{"compound": "tantalum ruthenium beryllium arsenide Ta2Ru4BeAs", "space_group": "P4/mmm, #123", "method": "r²SCAN", "volume [Å³/atom]": 14.2}
{"compound": "potassium molybdenum arsenide KMo2As2", "space_group": "I4/mmm, #139", "method": "r²SCAN", "density [g/cm³]": 5.69, "cohesive energy [eV/atom]": 3.96, "states at Fermi level [per eV per atom]": 0.14}
{"compound": "Nb5Pd4As4", "space_group": "I4/m", "method": "r²SCAN", "formation energy [eV/atom]": -0.57}
{"compound": "potassium yttrium vanadium oxide KYVO4", "space_group": "P4/nmm, #129", "method": "a learned potential, which relaxed it where DFT didn't", "volume, as a learned potential alone relaxes it [Å³ per atom]": 13.23, "formation energy, as a learned potential alone relaxes it [eV per atom]": -2.968, "energy above rivals, as a learned potential alone relaxes it [meV per atom]": 56}